Simulation summary

At the HSE level, Cu3 Pt1 Ru1 Ta1 (space group #160) shows a density of states within about 0.4 eV of the Fermi level of 0.622 states/eV per atom.